Calculated properties

Crystal	Theory	Result
graphene-supported single Ga adatom	r2SCAN+rVV10	adatom–C bond length (shortest) at the lowest-barrier diffusion transition state 2.36 angstrom; h_TS of the easiest hop (zero at the clean surface's outermost atom) 2.23 angstrom; Bader partial charge at the lowest-barrier hop's transition state 0.62 e; abs(μ_spin) on the adatom (Hirshfeld, easiest-hop saddle) 0.00 Bohr magnetons
single silver adatom on a bare TiC(100) surface	r2SCAN+rVV10	shortest distance to an C atom at the most stable adsorption site 2.09 angstrom; adatom height at the lowest-energy site, relative to the outermost atom of the clean surface 2.11 angstrom; q_Bader at the most stable adsorption site 0.18 e; Hirshfeld spin moment (absolute value) of the adsorbed atom at its global-minimum adsorption site 0.00 Bohr magnetons